Q: What does transition-state theory on HSE06-D3(BJ)//r²SCAN+rVV10 give for Ge2H6 adsorbed on methyl-functionalized amorphous SiO2 (model of SiOCH) with 2.8 Si-CH3/nm² and 1.4 OH/nm² (1.45 nm² cell) (remark: not checked against measurements; one patch of a glass that a learned potential made; the slab may have a lower form)?
A: The Arrhenius activation energy of molecular desorption (250 °C) is 0.49 eV, the log10 of the rate constant of molecular desorption in s⁻¹ (150 °C) is 9.9, the log10 of the rate constant of molecular desorption in s⁻¹ (250 °C) is 11.0, the log10 of the rate constant of molecular desorption in s⁻¹ (350 °C) is 11.8 and the log10 of the rate constant of molecular desorption in s⁻¹ (450 °C) is 12.3.